DFT results

formula & space group & system & theory & remark & result \\
\hline
hexagonal Ag1 Cu1 Zr1 & P-6m2 & - & HSE06 hybrid DFT & - & electronic density of states near the Fermi level (within about 0.4 eV) 0.546 states/eV per atom \\
trigonal Al2 C2 Hf3 Nb1 & P3m1 & - & DFT (PBEsol) & without LO-TO splitting & ω$_{max}$(Γ) 622 cm-1 \\
Zr4AgZn & P4/mmm & neutral Zr vacancy (13-fold site), 24-atom cell, from the pure elements & DFT (PBEsol) & - & E$_f$ 2.28 eV \\
ZrNbV4 & F-43m & Ta substituting for V, 1 in 16 & rMS-RPBEl & doubtful: it includes the strain energy of another functional's geometry & ΔE$_{sub}$ 0.13 eV \\
monoclinic Ni1 Se6 V2 & C2/m & 2D slab, 2 layers & r2SCAN+D3(BJ) & - & electronic density of states near the Fermi level (within about 0.2 eV) 0.290 states/eV per atom \\
trigonal Cl6 Mg1 Rb1 Rh1 & P312 & (11-20) slab, 12.5 Å film & r2SCAN+D3(BJ)-ATM+SOC & doubtful: it includes the strain energy of another functional's geometry & specific surface energy 0.44 J/m² \\
orthorhombic ordered Zn$_{0.25}$Mg$_{0.75}$S & Fmm2 & - & HSE06 hybrid DFT & - & orientationally averaged effective hole mass (harmonic average) 0.611 mₑ \\
tetragonal Mg1 P2 & P4$_3$2$_1$2 & Ca$_{Mg}$, 1 in 16 & r2SCAN meta-GGA & - & a-axis length 5.324 Å; lattice parameter c 19.70 Å; mean dopant–neighbour distance over the 4 closest atoms 2.784 Å; volumetric strain based on volume per atom 0.850 % \\
orthorhombic Ag1 Ce1 Si2 & Cmcm & (001) slab, 8.3 Å film & HSE03 & - & electronic density of states near the Fermi level (within about 0.2 eV) 0.367 states/eV per atom; spin polarization around the Fermi energy -1.47 %; maximum local spin moment 0.984 μB \\
Sr3Ni3Ga4 & R3m & neutral O interstitial, 30-atom cell & r2SCAN meta-GGA & - & max. displacement of host atoms 0.222 Å \\
trigonal Mo1 Ta2 Ti6 & P-3 & (0001) slab, 11.2 Å film & HSE06 hybrid DFT & doubtful: the cells may differ in a second way, such as a distortion that only some of them made, so their differences needn't come from the stated change & electronic density of states near the Fermi level (within about 0.2 eV) 0.975 states/eV per atom \\
HfVO4 & P21/c & (001) surface, 14.6 Å film & r2SCAN meta-GGA & - & maximum local spin moment 1.536 μB \\
orthorhombic I5 Na4 Tl1 & Immm & (010) slab, 13.2 Å film & WC & - & valence band maximum below the vacuum level 5.44 eV \\
eta-AuSn4 & Ccce & (001) surface, 13.0 Å film & optB88-vdW & doubtful & electronic density of states near the Fermi level (within about 0.2 eV) 0.455 states/eV per atom \\
monoclinic Al1 Cu4 Ti2 W1 & P2$_1$/m & - & r2SCAN meta-GGA & - & atomic volume 13.8 Å3/atom \\
Cd4ZnSTe2Se2 & C2 & - & r2SCAN meta-GGA & - & Te–neighbour distance averaged over the 4 closest atoms 2.764 Å; Se–neighbour distance averaged over the 4 closest atoms 2.627 Å \\
monoclinic Fe2 Mn1 Ni5 Pt2 & C2/m & Pt$_{Ni}^{0}$ (next to 4 Fe, 3 Mn, 4 Ni and 1 Pt), 30-atom cell & r2SCAN+rVV10 & - & electronic density of states near the Fermi level (within about 0.4 eV) 0.559 states/eV per atom; spin polarization around the Fermi energy -45.91 %; cell spin magnetic moment 43.39 μB; maximum local spin moment 3.718 μB \\
monoclinic P1 Pd8 Si2 & C2/m & (110) slab, 3.9 Å film & BLYP & - & electronic density of states near the Fermi level (within about 0.2 eV) 0.520 states/eV per atom \\
Cu4Al3 & R-3 & neutral Cu-on-Al antisite, 28-atom cell & r2SCAN meta-GGA & - & electronic density of states near the Fermi level (within about 0.4 eV) 0.176 states/eV per atom \\
WCr & P4/nmm & (001) surface, 12.0 Å film & BLYP & - & electronic density of states near the Fermi level (within about 0.2 eV) 1.020 states/eV per atom \\
3R-ScCuO$_2$ & - & As$_{O}$, 12.5% As & optPBE-vdW & - & cell spin magnetic moment 0.966 μB; maximum local spin moment 0.181 μB \\
BaAsP2 & P-1 & - & TPSS & - & effective mass of electrons 0.41 mₑ \\
Mn4GeS8 & F-43m & - & HSE06 hybrid DFT & - & total magnetic moment per atom 1.22 Bohr magnetons per atom \\
orthorhombic Nb1 Pt3 Ti2 & Imma & (001) slab, 5.9 Å film & DFT (PBEsol) & - & electronic density of states near the Fermi level (within about 0.2 eV) 1.055 states/eV per atom; maximum local spin moment 0.000 μB \\